Relaxed structures from a DFT study of CHF3 adsorbed on Si0.5Ge0.5(100), with OH on each dimer's Si and H on its Ge, on alternate sides of the row

They can include metastable forms and reference structures, such as a clean host or a free molecule. Learned potentials proposed many of the starting structures, and made any amorphous part.

A slab (CF3Ge28H25O4Si28), relaxed in r2SCAN+rVV10 with the first 32 atoms held:
89
Lattice="11.0667 0 0 0 11.0667 0 0 0 28" pbc="T T F"
H 3.598 0.842 5.015
H 9.121 0.841 5.006
H 4.704 1.916 5.021
H 10.257 1.954 5.036
H 0.807 3.582 5.037
H 6.372 3.599 5.017
H 1.93 4.685 5.029
H 7.483 4.721 5.046
H 9.133 6.326 5.044
H 3.584 6.371 5
H 4.724 7.489 5.036
H 10.237 7.505 5.044
H 0.831 9.102 5.049
H 6.342 9.119 5.042
H 1.928 10.234 5.017
H 7.467 10.225 5.018
Ge 2.767 0 5.959
Ge 8.3 0 5.959
Si 0 2.767 5.959
Ge 5.533 2.767 5.959
Ge 2.767 5.533 5.959
Si 8.3 5.533 5.959
Si 0 8.3 5.959
Si 5.533 8.3 5.959
Si 1.383 1.383 7.343
Ge 6.917 1.383 7.343
Si 4.15 4.15 7.343
Ge 9.683 4.15 7.343
Si 1.383 6.917 7.343
Si 6.917 6.917 7.343
Ge 4.15 9.683 7.343
Ge 9.683 9.683 7.343
Si 2.724 2.81 8.674
Si 0.048 5.518 8.704
Ge 5.534 5.53 8.721
Ge 2.755 8.274 8.742
Si 8.258 8.305 8.688
Si 5.547 11.051 8.715
Ge 0.002 0.039 8.76
Ge 8.333 2.739 8.786
Ge 4.118 1.391 9.989
Ge 9.663 6.906 9.992
Si 1.371 4.136 10.132
Si 6.933 4.159 10.062
Si 1.398 9.694 10.061
Si 9.719 1.395 10.22
Ge 4.16 6.912 10.22
Ge 6.903 9.667 10.164
Ge 5.53 2.783 11.381
Si 8.273 5.546 11.357
Ge 11.054 8.322 11.381
Si 2.771 11.056 11.356
Si 0.042 2.766 11.56
Ge 2.732 5.489 11.628
Si 5.537 8.299 11.63
Ge 8.342 11.059 11.623
Si 1.456 1.296 12.809
Ge 9.647 4.238 12.829
Si 6.977 6.84 12.846
Si 4.085 9.763 12.828
Ge 6.832 1.421 12.928
Si 9.764 9.614 12.916
Ge 4.228 4.089 12.98
Ge 1.294 6.982 12.95
Si 5.002 0.428 14.115
Ge 3.264 2.165 14.138
Ge 7.798 3.311 14.13
Si 10.513 6.051 14.133
Ge 8.782 7.787 14.114
Ge 2.254 8.902 14.116
Si 0.482 10.618 14.072
Si 6.095 5.064 14.151
H 2.828 2.478 15.582
H 8.211 2.983 15.581
F 2.836 5.555 15.633
H 8.37 8.142 15.551
H 2.663 8.589 15.568
O 5.364 10.925 15.63
O 0.01 11.066 15.6
O 10.922 5.62 15.691
O 5.901 5.4 15.756
H 5.186 5.981 16.032
H 0.629 0.545 16.093
H 5.873 0.436 16.204
H 10.249 5.133 16.176
C 2.513 5.929 16.884
H 1.675 6.62 16.875
F 3.613 6.502 17.418
F 2.235 4.833 17.59

A slab (CF3Ge28H25O4Si28), relaxed in r2SCAN+rVV10 with the first 32 atoms held:
89
Lattice="11.0667 0 0 0 11.0667 0 0 0 28" pbc="T T F"
H 3.598 0.842 5.015
H 9.121 0.841 5.006
H 4.704 1.916 5.021
H 10.257 1.954 5.036
H 0.807 3.582 5.037
H 6.372 3.599 5.017
H 1.93 4.685 5.029
H 7.483 4.721 5.046
H 9.133 6.326 5.044
H 3.584 6.371 5
H 4.724 7.489 5.036
H 10.237 7.505 5.044
H 0.831 9.102 5.049
H 6.342 9.119 5.042
H 1.928 10.234 5.017
H 7.467 10.225 5.018
Ge 2.767 0 5.959
Ge 8.3 0 5.959
Si 0 2.767 5.959
Ge 5.533 2.767 5.959
Ge 2.767 5.533 5.959
Si 8.3 5.533 5.959
Si 0 8.3 5.959
Si 5.533 8.3 5.959
Si 1.383 1.383 7.343
Ge 6.917 1.383 7.343
Si 4.15 4.15 7.343
Ge 9.683 4.15 7.343
Si 1.383 6.917 7.343
Si 6.917 6.917 7.343
Ge 4.15 9.683 7.343
Ge 9.683 9.683 7.343
Si 2.724 2.808 8.673
Si 0.046 5.519 8.703
Ge 5.539 5.527 8.722
Ge 2.754 8.275 8.741
Si 8.257 8.307 8.688
Si 5.55 11.051 8.714
Ge 11.065 0.042 8.761
Ge 8.332 2.737 8.787
Ge 4.12 1.391 9.986
Ge 9.662 6.908 9.992
Si 1.364 4.131 10.127
Si 6.934 4.154 10.068
Si 1.394 9.695 10.058
Si 9.712 1.391 10.228
Ge 4.168 6.916 10.214
Ge 6.911 9.675 10.168
Si 2.771 11.054 11.347
Ge 5.534 2.77 11.386
Si 8.284 5.538 11.358
Ge 11.045 8.334 11.383
Si 0.033 2.763 11.563
Ge 2.73 5.491 11.603
Si 5.544 8.307 11.625
Ge 8.337 11.064 11.651
Si 1.453 1.291 12.796
Ge 9.635 4.223 12.849
Si 6.989 6.844 12.831
Si 4.086 9.763 12.819
Ge 1.291 6.974 12.922
Si 9.766 9.616 12.946
Ge 6.822 1.425 12.964
Ge 4.21 4.086 12.955
Si 4.975 0.426 14.13
Ge 3.249 2.171 14.128
Si 6.04 5.102 14.118
Si 10.538 6.018 14.134
Ge 8.805 7.76 14.123
Ge 2.272 8.871 14.102
Si 0.52 10.599 14.072
Ge 7.761 3.341 14.152
O 0.147 0.001 15.634
H 2.804 2.496 15.568
H 8.175 3.03 15.604
O 5.569 5.555 15.642
H 8.372 8.089 15.564
H 2.662 8.543 15.555
F 8.285 11.006 15.622
O 10.888 5.472 15.661
O 5.247 10.914 15.654
H 0.894 0.364 16.121
H 6.118 6.207 16.086
H 5.846 0.338 16.225
H 0.344 6.056 16.219
H 9.374 1.087 16.849
C 8.582 0.344 16.864
F 7.447 0.863 17.396
F 8.916 10.347 17.591

A slab (CF3Ge28H25O4Si28), relaxed in r2SCAN+rVV10 with the first 32 atoms held:
89
Lattice="11.0667 0 0 0 11.0667 0 0 0 28" pbc="T T F"
H 3.598 0.842 5.015
H 9.121 0.841 5.006
H 4.704 1.916 5.021
H 10.257 1.954 5.036
H 0.807 3.582 5.037
H 6.372 3.599 5.017
H 1.93 4.685 5.029
H 7.483 4.721 5.046
H 9.133 6.326 5.044
H 3.584 6.371 5
H 4.724 7.489 5.036
H 10.237 7.505 5.044
H 0.831 9.102 5.049
H 6.342 9.119 5.042
H 1.928 10.234 5.017
H 7.467 10.225 5.018
Ge 2.767 0 5.959
Ge 8.3 0 5.959
Si 0 2.767 5.959
Ge 5.533 2.767 5.959
Ge 2.767 5.533 5.959
Si 8.3 5.533 5.959
Si 0 8.3 5.959
Si 5.533 8.3 5.959
Si 1.383 1.383 7.343
Ge 6.917 1.383 7.343
Si 4.15 4.15 7.343
Ge 9.683 4.15 7.343
Si 1.383 6.917 7.343
Si 6.917 6.917 7.343
Ge 4.15 9.683 7.343
Ge 9.683 9.683 7.343
Si 2.724 2.81 8.674
Si 0.047 5.518 8.703
Ge 5.538 5.527 8.721
Ge 2.756 8.273 8.741
Si 8.257 8.306 8.688
Si 5.547 11.051 8.715
Ge 11.066 0.042 8.76
Ge 8.332 2.739 8.787
Ge 4.119 1.392 9.988
Ge 9.662 6.906 9.992
Si 1.368 4.135 10.129
Si 6.935 4.158 10.069
Si 1.396 9.694 10.055
Si 9.714 1.395 10.225
Ge 4.165 6.91 10.217
Ge 6.905 9.671 10.166
Si 2.767 11.056 11.348
Ge 5.533 2.778 11.386
Si 8.28 5.544 11.363
Ge 11.054 8.326 11.377
Si 0.035 2.769 11.562
Ge 2.732 5.489 11.617
Si 5.54 8.3 11.627
Ge 8.338 11.06 11.635
Si 1.45 1.295 12.8
Ge 9.642 4.232 12.846
Si 6.988 6.848 12.845
Si 4.083 9.764 12.817
Ge 6.837 1.433 12.948
Ge 1.292 6.978 12.937
Si 9.766 9.611 12.919
Ge 4.223 4.088 12.973
Si 5.001 0.434 14.104
Ge 3.253 2.163 14.132
Si 6.071 5.101 14.14
Si 10.525 6.033 14.144
Ge 8.798 7.781 14.126
Ge 2.254 8.898 14.107
Si 0.484 10.62 14.07
Ge 7.783 3.332 14.154
O 0.021 0.006 15.599
H 2.8 2.473 15.572
H 8.218 2.995 15.593
H 8.375 8.148 15.557
H 2.667 8.573 15.561
O 5.461 11.036 15.638
O 10.862 5.471 15.666
O 5.742 5.669 15.658
H 0.554 0.683 16.025
H 4.972 10.302 16.022
H 5.544 5.003 16.324
H 0.104 6.112 16.312
F 5.413 2.892 16.754
H 6.77 1.439 17.038
C 6.157 2.138 17.602
F 6.898 2.976 18.335
F 5.314 1.498 18.415
